According to rVV10, P(S) (site 3 of 4) in tungsten tin sulfide WSnS4 [#164] (substitution level 1/24) (remark: doubtful) has a net μ_spin per cell of 0.360 Bohr magnetons and a largest on-site spin moment of 0.088 Bohr magnetons. According to r2SCAN+rVV10, Sb(Se) (site 2 of 2) in Pb8SSe6Te [#65] (substitution level 1/12) (remark: doubtful) has a net μ_spin per cell of 0.333 Bohr magnetons and a largest on-site spin moment of 0.102 Bohr magnetons. At the r²SCAN level, Te substituting for Br in Li4CuNBr2 [Immm] (1 in 10) shows a net μ_spin per cell of 1 Bohr magnetons and a largest on-site spin moment of 0.116 Bohr magnetons. At the GGA-PBEsol level, Mo(Si) in cubic monocalcium silicate perovskite (substitution level 1/8) shows a net μ_spin per cell of 2 Bohr magnetons. At the r2SCAN+D3(BJ) level, vanadium at the Pd position in pyrite-type palladium dinitride (substitution level 1/16) (remark: doubtful: the moment doesn't fit the electron count, so bands are partly filled on this k-mesh) shows a net μ_spin per cell of 2.482 Bohr magnetons and a largest on-site spin moment of 1.964 Bohr magnetons. According to BEEF-vdW, Mg(Si) in ilmenite-type zinc metasilicate (substitution level 1/14) has a net μ_spin per cell of 1.998 Bohr magnetons and a largest on-site spin moment of 0.120 Bohr magnetons. At the HSE06+D3(BJ) level, Br(Se) (site 3 of 4) in W3MoS2Se4Te2 [#156] (substitution level 1/12) (remark: doubtful) shows a net μ_spin per cell of 1 Bohr magnetons. At the PBEsol+SOC level, Au substituting for Al in ZnAl2O4 spinel [Fd-3m] (1 in 16) shows a net μ_spin per cell of 1.965 Bohr magnetons, a largest on-site spin moment of 0.831 Bohr magnetons and a maximum absolute m_orb over all atomic sites of 0.225 Bohr magnetons.